Computed values

crystal  case  functional  remark  result
bare CoSi2(111), ending in a Si-Co-Si trilayer  ordered monolayer of the carboxylic acid C19H38O2 (R-COOH → RCOO* + ½ H2, R = octadecyl), 3.28 molecules per nm², 2 per cell  BEEF-vdW on rev-vdW-DF2 geometries  this kind of calculation missed its lab check; such changes were mostly too negative  WF shift vs. uncoated substrate -2.20 eV
bare β-Ga2O3(010)  ordered monolayer of the phosphonic acid C4H11O3P (R-PO(OH)2 → RPO3H* + H*, R = butyl, H* on a surface anion), surface density 1.46 molecules per nm², 1 in each cell  rev-vdW-DF2  this kind of calculation missed its lab check; such changes were mostly too negative; protons moved, so the layer isn't quite the equation's product  coating-induced vacuum level shift without band bending -0.48 eV
clean Al(111) single-crystal surface  ordered monolayer of the thiol C6H5F9S (R-SH → RS* + ½ H2, R = 1H,1H,2H,2H-perfluorohexyl), surface density 2.42 molecules per nm², 1 in each cell  rev-vdW-DF2  this kind of calculation missed its lab check; such changes were mostly too negative; a thicker slab binds a little more weakly  WF shift vs. uncoated substrate -0.57 eV
bare rutile SnO2(110)  ordered monolayer of the sulfonic acid C18H38O3S (R-SO3H → RSO3* + H*, R = octadecyl, H* on a surface anion), 3.11 molecules per nm², 2 per cell  rev-vdW-DF2  this kind of calculation missed its lab check; sensitive to the slab's thickness; such changes were mostly too negative  coating-induced vacuum level shift without band bending -1.26 eV
bare Pt(111)  ordered monolayer of the amine C12H27N (R-NH2 → RNH2*, R = dodecyl), 5 molecules per nm², 1 per cell  rev-vdW-DF2  this kind of calculation missed its lab check; such changes were mostly too negative  WF shift vs. uncoated substrate -3.69 eV
bare tetragonal SrTiO3(001), TiO2-ended  ordered monolayer of the sulfonic acid C18H38O3S (R-SO3H → RSO3* + H*, R = octadecyl, H* on a surface anion), surface density 3.3 molecules per nm², 1 in each cell  r²SCAN+rVV10 on rev-vdW-DF2 geometries  this kind of calculation missed its lab check; such changes were mostly too negative  coating-induced vacuum level shift without band bending -1.11 eV
clean (110) facet of NiAl  ordered monolayer of the amine C8H19N (R-NH2 → RNH2*, R = octyl), surface density 4.33 molecules per nm², 1 in each cell  optB88-vdW on rev-vdW-DF2 geometries  this kind of calculation missed its lab check; such changes were mostly too negative; noisy by about 0.05 eV  WF shift vs. uncoated substrate -2.92 eV
clean Ta(110) single-crystal surface  ordered monolayer of the sulfonic acid C6H6O3S (R-SO3H → RSO3* + ½ H2, R = phenyl), surface density 3.72 molecules per nm², 2 in each cell  BEEF-vdW on rev-vdW-DF2 geometries  this kind of calculation missed its lab check; such changes were mostly too negative; a ring has leant over, and binds through its carbons  WF shift vs. uncoated substrate 0.03 eV
clean Pd(111) single-crystal surface  ordered monolayer of the carboxylic acid C9H18O2 (R-COOH → RCOO* + ½ H2, R = octyl), surface density 5.09 molecules per nm², 1 in each cell  optB88-vdW on rev-vdW-DF2 geometries  this kind of calculation missed its lab check; r2SCAN+rVV10's magnetism here may be an artefact; such changes were mostly too negative; noisy by about 0.05 eV  WF shift vs. uncoated substrate -1.34 eV
clean Ni(111) single-crystal surface  ordered monolayer of the carboxylic acid C9H18O2 (R-COOH → RCOO* + ½ H2, R = octyl), surface density 4.81 molecules per nm², 1 in each cell  r²SCAN+rVV10 on rev-vdW-DF2 geometries  this kind of calculation missed its lab check; such changes were mostly too negative  WF shift vs. uncoated substrate -1.40 eV
bare AlN(10-10)  ordered monolayer of the thiol C7H8S (R-SH → RS* + H*, R = benzyl, H* on a surface anion), 3.24 molecules per nm², 1 per cell  rev-vdW-DF2  this kind of calculation missed its lab check; such changes were mostly too negative  coating-induced vacuum level shift without band bending -0.74 eV
clean (110) facet of RuAl  ordered monolayer of the phosphonic acid C7H9O3P (R-PO(OH)2 → RPO3H* + ½ H2, R = benzyl), surface density 3.19 molecules per nm², 2 in each cell  optB88-vdW on rev-vdW-DF2 geometries  this kind of calculation missed its lab check; r2SCAN+rVV10's magnetism here may be an artefact; such changes were mostly too negative; noisy by about 0.05 eV  WF shift vs. uncoated substrate -1.48 eV
bare hexagonal La2O3(0001)  ordered monolayer of the thiol C4H10S (R-SH → RS* + H*, R = butyl, H* on a surface anion), 2.99 molecules per nm², 2 per cell  BEEF-vdW on rev-vdW-DF2 geometries  this kind of calculation missed its lab check; such changes were mostly too negative; includes a rearrangement of the surface  coating-induced vacuum level shift without band bending -0.31 eV
clean wz-ZnO(10-10) surface  ordered monolayer of the carboxylic acid C12H25NO2 (R-COOH → RCOO* + H*, R = 11-aminoundecyl, H* on a surface anion), surface density 2.98 molecules per nm², 1 in each cell  BEEF-vdW on rev-vdW-DF2 geometries  this kind of calculation missed its lab check; such changes were mostly too negative  coating-induced vacuum level shift without band bending -0.39 eV
clean (110) facet of RuO2  ordered monolayer of the alcohol C12H26O (R-OH → RO* + H*, R = dodecyl, H* on a surface anion), surface density 3.4 molecules per nm², 2 in each cell  optB88-vdW on rev-vdW-DF2 geometries  this kind of calculation missed its lab check; r2SCAN+rVV10's magnetism here may be an artefact; such changes were mostly too negative; noisy by about 0.05 eV; without spin, though the layer may be magnetic  WF shift vs. uncoated substrate -0.66 eV
bare Re(0001)  ordered monolayer of the phosphonic acid C12H27O3P (R-PO(OH)2 → RPO3H* + ½ H2, R = dodecyl), 5.08 molecules per nm², 1 per cell  optB88-vdW on rev-vdW-DF2 geometries  this kind of calculation missed its lab check; such changes were mostly too negative; noisy by about 0.05 eV  WF shift vs. uncoated substrate -2.68 eV
clean (100) facet of TiN  ordered monolayer of the alkyne C8H6 (R-C≡CH → RCC* + ½ H2, R = phenyl), surface density 3.74 molecules per nm², 1 in each cell  optB88-vdW on rev-vdW-DF2 geometries  this kind of calculation missed its lab check; such changes were mostly too negative; noisy by about 0.05 eV  WF shift vs. uncoated substrate 1.05 eV
bare GaN(10-10)  ordered monolayer of the carboxylic acid C12H22O2 (R-COOH → RCOO* + H*, R = undec-10-enyl, H* on a surface anion), 3.04 molecules per nm², 1 per cell  r²SCAN+rVV10 on rev-vdW-DF2 geometries  this kind of calculation missed its lab check; such changes were mostly too negative  coating-induced vacuum level shift without band bending -1.09 eV
clean Co(0001) single-crystal surface  ordered monolayer of the sulfonic acid C10H5F17O3S (R-SO3H → RSO3* + ½ H2, R = 1H,1H,2H,2H-perfluorodecyl), surface density 3.17 molecules per nm², 1 in each cell  optB88-vdW on rev-vdW-DF2 geometries  this kind of calculation missed its lab check; such changes were mostly too negative; noisy by about 0.05 eV  WF shift vs. uncoated substrate -0.50 eV
clean rutile TiO2 (110) surface  ordered monolayer of the alcohol C8H18O (R-OH → RO* + H*, R = octyl, H* on a surface anion), surface density 5.23 molecules per nm², 2 in each cell  rev-vdW-DF2  this kind of calculation missed its lab check; sensitive to the slab's thickness; such changes were mostly too negative; protons moved, so the layer isn't quite the equation's product  coating-induced vacuum level shift without band bending -2.14 eV
clean Ru(10-10) single-crystal surface  ordered monolayer of the carboxylic acid C5H10O2 (R-COOH → RCOO* + ½ H2, R = butyl), surface density 4.36 molecules per nm², 1 in each cell  r²SCAN+rVV10 on rev-vdW-DF2 geometries  this kind of calculation missed its lab check; such changes were mostly too negative  WF shift vs. uncoated substrate -1.44 eV
bare WC(0001), ending in W  ordered monolayer of the thiol C6H6S (R-SH → RS* + ½ H2, R = phenyl), surface density 4.55 molecules per nm², 2 in each cell  BEEF-vdW on rev-vdW-DF2 geometries  this kind of calculation missed its lab check; such changes were mostly too negative  WF shift vs. uncoated substrate -2.09 eV
clean (100) facet of TiC  ordered monolayer of the phosphonic acid C6H7O3P (R-PO(OH)2 → RPO3H* + ½ H2, R = phenyl), surface density 3.57 molecules per nm², 1 in each cell  BEEF-vdW on rev-vdW-DF2 geometries  this kind of calculation missed its lab check; such changes were mostly too negative  WF shift vs. uncoated substrate -0.32 eV
clean Ir(111) single-crystal surface  ordered monolayer of the phosphonic acid C8H19O3P (R-PO(OH)2 → RPO3* + H2, R = octyl), surface density 5.24 molecules per nm², 1 in each cell  optB88-vdW on rev-vdW-DF2 geometries  this kind of calculation missed its lab check; such changes were mostly too negative; noisy by about 0.05 eV  WF shift vs. uncoated substrate -1.99 eV